{"compound": "gas-phase formation of IrH(CO)3 and CH2CHCH2SiH2SiH3 from Ir(CH2CHCH2)(CO)3 and Si2H6 via ligand exchange", "method": "transition-state theory with Eckart tunneling on PW6B95-D3(BJ)//ωB97X-D3(BJ)", "remark": "not checked against measurements; part of the path wasn't followed, so the barrier may be higher; one step's saddle wasn't found in DFT", "log₁₀[k_∞(100 °C)/(cm³ molec⁻¹ s⁻¹)]": -27.4, "log₁₀[k_∞(200 °C)/(cm³ molec⁻¹ s⁻¹)]": -24.7, "log₁₀[k_∞(300 °C)/(cm³ molec⁻¹ s⁻¹)]": -22.9, "log₁₀[k_∞(400 °C)/(cm³ molec⁻¹ s⁻¹)]": -21.7}
{"compound": "gas-phase reaction CoCp(CO) + SiH3NHSiH3 → CoH(N(SiH3)2)Cp(CO)", "system": "second reactant: a molecular model of an imide bridge; surface modeled: silicon nitride", "method": "transition-state theory with Eckart tunneling on r²SCAN-D4//ωB97X-D3(BJ)", "remark": "not checked against measurements; needs a change of spin, so may be far slower", "log10(k_∞/cm³ molecule⁻¹ s⁻¹) at 100 °C on the singlet surface": -20.5, "log10(k_∞/cm³ molecule⁻¹ s⁻¹) at 200 °C on the singlet surface": -19.7, "log10(k_∞/cm³ molecule⁻¹ s⁻¹) at 300 °C on the singlet surface": -19.1, "log10(k_∞/cm³ molecule⁻¹ s⁻¹) at 400 °C on the singlet surface": -18.7}
{"compound": "gas-phase reaction HfCp2Cl2 + SiF(OH)(OSiH3)2 → Hf(OSiF(OSiH3)2)Cp2Cl + HCl", "system": "second reactant: a molecular model of a silanol beside a fluoride; surface modeled: silica", "method": "transition-state theory with Eckart tunneling on ωB97M-V//ωB97X-D3(BJ)", "remark": "not checked against measurements; overstated, as the saddle lies below the reactants", "log₁₀[k_∞(100 °C)/(cm³ molec⁻¹ s⁻¹)]": -18.0, "log₁₀[k_∞(200 °C)/(cm³ molec⁻¹ s⁻¹)]": -18.0, "log₁₀[k_∞(300 °C)/(cm³ molec⁻¹ s⁻¹)]": -18.0, "log₁₀[k_∞(400 °C)/(cm³ molec⁻¹ s⁻¹)]": -18.0}
{"compound": "gas-phase formation of BCl2SiCl3 and HCl from BCl3 and SiHCl3 by silylation", "method": "transition-state theory with Eckart tunneling on PBE0-D3(BJ)//ωB97X-D3(BJ)", "remark": "not checked against measurements", "log₁₀[k_∞(100 °C)/(cm³ molec⁻¹ s⁻¹)]": -37.7, "log₁₀[k_∞(200 °C)/(cm³ molec⁻¹ s⁻¹)]": -32.8, "log₁₀[k_∞(300 °C)/(cm³ molec⁻¹ s⁻¹)]": -29.6, "log₁₀[k_∞(400 °C)/(cm³ molec⁻¹ s⁻¹)]": -27.3}
{"compound": "gas-phase proton-transfer reaction Ga(CH3)3 + HI → Ga(CH3)2I + CH4", "method": "transition-state theory with Eckart tunneling on CCSD(T)//ωB97X-D3(BJ)", "remark": "the same calculation in ωB97M-V missed its lab check on rates; its basis overbinds saddles with such heavy atoms, so the barrier is probably too low", "log₁₀[k_∞(100 °C)/(cm³ molec⁻¹ s⁻¹)]": -15.8, "log₁₀[k_∞(200 °C)/(cm³ molec⁻¹ s⁻¹)]": -15.2, "log₁₀[k_∞(300 °C)/(cm³ molec⁻¹ s⁻¹)]": -14.8, "log₁₀[k_∞(400 °C)/(cm³ molec⁻¹ s⁻¹)]": -14.4}
{"compound": "gas-phase formation of SiBr3Cl and AlBrCl2 from SiBr4 and AlCl3 via ligand exchange", "method": "transition-state theory with Eckart tunneling on CCSD(T)//ωB97X-D3(BJ)", "remark": "not checked against measurements; its basis overbinds saddles with such heavy atoms, so the barrier is probably too low", "log₁₀[k_∞(100 °C)/(cm³ molec⁻¹ s⁻¹)]": -24.3, "log₁₀[k_∞(200 °C)/(cm³ molec⁻¹ s⁻¹)]": -22.3, "log₁₀[k_∞(300 °C)/(cm³ molec⁻¹ s⁻¹)]": -21.0, "log₁₀[k_∞(400 °C)/(cm³ molec⁻¹ s⁻¹)]": -20.0}
{"compound": "the gas-phase reaction WCl5 + cyclo[CH2SiH2CH2SiH2] → W(CH2SiH2CH2SiH2Cl)Cl4", "system": "second reactant: a molecular model of a carbosilane ring of two Si; surface modeled: a low-k organosilicate", "method": "transition-state theory with Eckart tunneling on PW6B95-D3(BJ)//ωB97X-D3(BJ) (ωB97X-V for some structures)", "remark": "not checked against measurements; strong spin-orbit coupling is left out", "log₁₀[k_∞(100 °C)/(cm³ molec⁻¹ s⁻¹)]": -24.2, "log₁₀[k_∞(200 °C)/(cm³ molec⁻¹ s⁻¹)]": -22.2, "log₁₀[k_∞(300 °C)/(cm³ molec⁻¹ s⁻¹)]": -20.9, "log₁₀[k_∞(400 °C)/(cm³ molec⁻¹ s⁻¹)]": -20.0}
{"compound": "gas-phase abstraction Ir(acac)(cod) + OH → Ir(cyclo[CH2CH2CHCHCH2CHCHCH])(acac) + H2O", "system": "acac: acetylacetonate, cod: 1,5-cyclooctadiene", "method": "transition-state theory with Eckart tunneling on r²SCAN-D4//ωB97X-D3(BJ)", "remark": "not checked against measurements; overstated, as the saddle lies below the reactants", "log₁₀[k_∞(100 °C)/(cm³ molec⁻¹ s⁻¹)]": -9.3, "log₁₀[k_∞(200 °C)/(cm³ molec⁻¹ s⁻¹)]": -9.3, "log₁₀[k_∞(300 °C)/(cm³ molec⁻¹ s⁻¹)]": -9.5, "log₁₀[k_∞(400 °C)/(cm³ molec⁻¹ s⁻¹)]": -9.8}
{"compound": "the gas-phase protolysis BCl3 + (CH3)2NNH2 → BCl2NHN(CH3)2 + HCl", "method": "transition-state theory with Eckart tunneling on PBE0-D3(BJ)//ωB97X-D3(BJ)", "remark": "the same calculation in ωB97M-V missed its lab check on rates", "log₁₀[k_∞(100 °C)/(cm³ molec⁻¹ s⁻¹)]": -15.3, "log₁₀[k_∞(200 °C)/(cm³ molec⁻¹ s⁻¹)]": -15.2, "log₁₀[k_∞(300 °C)/(cm³ molec⁻¹ s⁻¹)]": -15.1, "log₁₀[k_∞(400 °C)/(cm³ molec⁻¹ s⁻¹)]": -15.0}
{"compound": "the gas-phase ligand exchange TiF4 + SiCl4 → TiClF3 + SiCl3F", "method": "transition-state theory with Eckart tunneling on ωB97M-V//ωB97X-D3(BJ)", "remark": "not checked against measurements", "log₁₀[k_∞(100 °C)/(cm³ molec⁻¹ s⁻¹)]": -25.2, "log₁₀[k_∞(200 °C)/(cm³ molec⁻¹ s⁻¹)]": -22.9, "log₁₀[k_∞(300 °C)/(cm³ molec⁻¹ s⁻¹)]": -21.3, "log₁₀[k_∞(400 °C)/(cm³ molec⁻¹ s⁻¹)]": -20.2}
{"compound": "gas-phase proton-transfer reaction AlH(CH3)2 + CH3OH → Al(CH3O)(CH3)2 + H2", "method": "transition-state theory with Eckart tunneling on r²SCAN-D4//ωB97X-D3(BJ)", "remark": "the same calculation in ωB97M-V missed its lab check on rates; overstated, as the saddle lies below the reactants", "log₁₀[k_∞(100 °C)/(cm³ molec⁻¹ s⁻¹)]": -9.3, "log₁₀[k_∞(200 °C)/(cm³ molec⁻¹ s⁻¹)]": -9.4, "log₁₀[k_∞(300 °C)/(cm³ molec⁻¹ s⁻¹)]": -9.7, "log₁₀[k_∞(400 °C)/(cm³ molec⁻¹ s⁻¹)]": -10.2}
{"compound": "the gas-phase addition MoO2Cl2 + HCl → MoO(OH)Cl3", "method": "transition-state theory with Eckart tunneling on PW6B95-D3(BJ)//ωB97X-D3(BJ)", "remark": "not checked against measurements; part of the path wasn't followed, so the barrier may be higher; may be far slower at low pressure", "log₁₀[k_∞(100 °C)/(cm³ molec⁻¹ s⁻¹)]": -22.2, "log₁₀[k_∞(200 °C)/(cm³ molec⁻¹ s⁻¹)]": -20.3, "log₁₀[k_∞(300 °C)/(cm³ molec⁻¹ s⁻¹)]": -19.1, "log₁₀[k_∞(400 °C)/(cm³ molec⁻¹ s⁻¹)]": -18.2}